## Hg$_3$Sb$_2$AsP$_3$ (space group Cm)
HSE06+D3(BJ) results
remark: doubtful: it includes the strain energy of another functional's geometry
excess enthalpy over a mechanical mixture of R3m HgAsP and R3m HgSbP: 2.439 meV/atom